{"formula": "clean Ge(001)-2×1", "case": "band of the symmetric C-H stretch of CH3 bonded to Si (one mode per cell) at the reacting site after the step SiH3CH3(g) → SiH2CH3* + H* (at the two atoms of one dimer (bare Ge and bare Ge)), 2.6 nm² cell", "xc": "PBEsol", "remark": "not checked against measurements; the product may have lower forms", "IR intensity per cell with the field normal to the surface [km/mol]": 0.0}
{"formula": "La_W in a-W4N", "case": "site-averaged", "xc": "PBEsol on r2SCAN geometries", "remark": "not checked against measurements; a learned potential made the glass", "E_sub with μ_La and μ_W set to the bulk elements [eV]": 2.52}
{"formula": "aqueous-phase [MoO2(C4H4O5)(OH)(H2O)]−", "case": "octahedral, singlet, ligand bound by 1 alcohol O and 1 carboxyl O, protonated at carboxyl O; ligand, in any protonation state: L-malate", "xc": "B3LYP-D4/C-PCM with 12 explicit outer waters", "mean Mo–O(alcohol) bond length [Å]": 1.962, "average distance from molybdenum to the coordinated carboxyl oxygen [Å]": 2.164, "average Mo=O bond length [Å]": 1.722, "average Mo–OH bond length [Å]": 1.923, "mean bond length ⟨Mo–O_w⟩ [Å]": 2.413, "no. of H-bonds donated to outer H₂O": 3}
{"formula": "(0001) face of beta-Si3N4 bearing 6.0 NH2 and 6.0 NH species per square nanometre", "case": "N atom (in C8H21N3Ta; bonded to 2 H and Ta) of the adsorbed product of the step N-Ta(NtBu)(NEt2)2* + NH3 → N-Ta(NtBu)(NH2)(NEt2)* + HNEt2 (earlier: Ta(NtBu)(NEt2)3 binds at N-H and loses NEt2 as HNEt2), surface concentration Γ = 0.67 nm⁻²", "xc": "PBEsol ΔSCF on r2SCAN+rVV10 geometries", "remark": "not checked against measurements; the product may have lower forms", "ΔE_B(N 1s) relative to N bound to 3 H in NH3(g) [eV]": -2.98}
{"formula": "clean Cu(111)", "case": "reaction Co(C5H5)(CO)* → Co(C5H5)* + CO* (further dissociation; following CoCp(CO)2 → Co(C5H5)(CO)* + CO*; the grafted Co is bonded to three Cu of the surface), in-plane supercell area 0.88 nm²", "xc": "r2SCAN+rVV10", "remark": "not checked against measurements", "forward reaction barrier, E_a,fwd [eV]": 0.81, "reverse reaction barrier [eV]": 0.20}
{"formula": "α-cristobalite SiO2(101) surface with 4.9 single silanol groups per nm²", "case": "band of the umbrella of SiH3 bonded to O (one mode per cell) at the reacting site after the step O-H* + SiH3(NiPr2) → O-SiH3* + HNiPr2, 1.6 nm² per periodic cell", "xc": "rev-vdW-DF2", "remark": "not checked against measurements; another conformer than in r2SCAN+rVV10; the product may have lower forms", "IR intensity per cell with the field normal to the surface [km/mol]": 210}
{"formula": "clean (110) surface of InP", "case": "etch step CCl4(g) → CCl3 (near the surface, with no covalent bond to it) + Cl (on 1 In) (CCl4 breaking its C-Cl bond), 1.47 nm² slab cell", "xc": "transition-state theory on RPBE//r2SCAN+rVV10", "remark": "not checked against measurements", "log10(rate/s⁻¹) per free site, from the gas at 1 Torr and 25 °C": -14.1, "log10(rate/s⁻¹) per free site, from the gas at 1 Torr and 250 °C": -7.0, "log10(rate/s⁻¹) per free site, from the gas at 1 Torr and 600 °C": -3.0}
{"formula": "beta-SiC", "case": "vanadium incorporated on the silicon sublattice, spin state with total moment 0 μB for defect charge +1 and 1 μB for defect charge 0", "xc": "HSE06", "remark": "such values missed their lab check", "energy released on relaxing charge state +1 from the equilibrium geometry of charge state 0 to its own [eV]": 0.35, "dimensionless Huang–Rhys coupling constant S for the defect relaxing in charge state +1 from its charge 0 geometry": 4.0, "ħω_eff, charge state q = +1, along the +1/0 configuration coordinate [meV]": 82, "energy released on relaxing charge state 0 from the equilibrium geometry of charge state +1 to its own [eV]": 0.36, "dimensionless Huang–Rhys coupling constant S for the defect relaxing in charge state 0 from its charge +1 geometry": 4.1, "ħω_eff, charge state q = 0, along the +1/0 configuration coordinate [meV]": 81}
{"formula": "monoclinic HfO2", "sg": "P21/c", "case": "N on O's site next to N on O's site, on the O site with 3 Hf neighbours at a mean 2.08 Å and the O site with 3 Hf neighbours at a mean 2.08 Å, net spin 1 μB at charge +3 and 2 μB at charge +2, in a metastable form at charge +3", "xc": "r2SCAN", "remark": "it has rearranged away from the named sites; the spin is unsure; the host also self-traps holes; from an extrapolated curve; such barriers missed their lab check, and real ones can be far lower", "classical barrier to hole trapping by the defect in charge state +2, from configuration-coordinate curves [eV]": 0.00}
{"formula": "La-doped, O-deficient tetragonal Hf0.25Zr0.75O2 (P42/nmc) with La on 6.25% of cation sites and compensating vacancies on 1.56% of O sites", "case": "zero external stress, random alloy modelled by one Zr23Hf7La2O63 SQS", "xc": "r2SCAN+rVV10", "ρ [g/cc]": 7.046, "effective polar phonon frequency ω_eff [cm-1]": 165}
{"formula": "am-Ga2O3", "case": "O atom (bonded to 3 Ga; 3.24 Å from the defect) at interstitial H (charge -1; as H on metal; nearest metals Ga at 1.6 Å, Ga at 2.5 Å, Ga at 3.0 Å, Ga at 3.2 Å and Ga at 3.3 Å)", "xc": "HSE06 on r2SCAN geometries", "remark": "such values missed their lab check; a learned potential made the glass; usually not the lowest form at this charge; includes a lasting rearrangement of the glass", "C_Q (e²qQ/h) of ¹⁷O [MHz]": 5.57}
{"formula": "(111) surface of TiN with a full NH overlayer where the next nitrogen layer would lie", "case": "C atom (in C2H5Zn; bonded to 3 H and C) of the adsorbed product of the step N-H* + ZnEt2 → N-ZnEt* + C2H6, surface concentration Γ = 1.08 nm⁻²", "xc": "r2SCAN ΔSCF on r2SCAN+rVV10 geometries", "remark": "not checked against measurements; an idealized termination; the product may have lower forms; the hole is probably overscreened in this small cell", "C 1s core-level shift vs. C bonded to 3 H and C in gaseous DEZ (adsorbate-free surface work function added) [eV]": -2.06, "final-state (screening) part of the C 1s shift (relative to C bonded to 3 H and C in gaseous ZnEt2, after adding the adsorbate-free surface's work function) [eV]": -1.42}